Calculated properties

the reaction IrCp(CO)2(g) + 1/6 (CH3)3CNH2(g) → Ir(s) + CpH(g) + 1/6 CH3CCH(g) + 1/6 HCN(g) + 2 CO(g) | ωB97M-V with measured sublimation enthalpies (remark: this method missed its lab check) | reaction enthalpy ΔH at T = 298 K 1.51 eV
Si–N bond cleavage in Si(NH2)3-N(CH3)SiH3 (a cluster model of SiCN) by F⁻ in aqueous solution, plus 3 explicit H2O, etchant conc. 1 M, proceeding associatively | r²SCAN-D4/SMD//B3LYP-D4 (remark: this method missed its lab check; ωB97M-V's Si-N barriers are far below those from measured etch rates) | effective activation Gibbs energy at 25 °C (maximum rise above the lowest preceding minimum, reactants included) 65.0 kJ mol⁻¹ | log10 of the reaction rate per bond in 1/s from the Eyring equation at 25 °C with 1 M etchant 1.4
hydroxylated rutile SnO2(110), with 4.7 terminal OH and 4.7 bridging OH per nm², surface O atom (bonded to 3 Sn; 1.8 Å below the surface's top heavy atom; one of 6 alike) | r²SCAN ΔSCF on r²SCAN+rVV10 geometries (remark: its lab check passed, but had no case like this) | O 1s ionization potential (IP, relative to vacuum, aligned to one experimental line) 536.32 eV | binding energy offset of the oxygen 1s photoemission peak from the substrate's own peak 0.32 eV | initial-state contribution to the O 1s core-level shift relative to the substrate peak 0.20 eV | final-state relaxation term in BE(O 1s) − BE(substrate O 1s) 0.12 eV
Cl on an inner site of N in free-standing monolayer MoSi2N4 | r²SCAN+rVV10 + SOC (remark: such values missed their lab check) | (1+/0) defect level above the top of the valence band 0.57 eV | (1+/0) defect level below the bottom of the conduction band 1.33 eV | vacuum-referenced (+1/0) charge transition level -4.90 eV
Zn [P6_3/mmc, #194], (0001) I2 intrinsic stacking fault | PBEsol on r²SCAN geometries (remark: not checked against measurements) | fault energy per unit area 139 mJ/m²
surface reaction CH(a) → C(a) + H(a) on the Mo(110) facet | harmonic transition-state theory on r²SCAN+rVV10//rev-vdW-DF2 (remark: the same calculation in rev-vdW-DF2 missed its lab check on barriers) | log10 of the forward rate coefficient in s⁻¹ at 200 °C 1.5 | log10 of the forward rate coefficient in s⁻¹ at 300 °C 3.5 | log10 of the forward rate coefficient in s⁻¹ at 400 °C 4.9 | lg(k_rev/s⁻¹) at 300 °C, site-normalised, unit coverages 2.7
gadolinium-doped wurtzite GaN (25% of cation sites), zero stress, single Ga36Gd12N48 SQS, homogeneous polarization switching via the nonpolar h-BN-like phase | HSE06 on r²SCAN+rVV10 geometries (remark: 4f levels left out) | computed band gap (at the transition state) 2.10 eV
N on O's site in amorphous In-Ga-Zn oxide (In:Ga:Zn = 2:1:2), at an O site originally bonded to Zn at 1.93 Å, Zn at 1.93 Å, In at 2.16 Å, In at 2.22 Å | r2SCAN (remark: a learned potential made the glass; not checked against measurements, and a related check on crystals missed; one site in one model) | (1+/1-) defect level above the top of the valence band 0.46 eV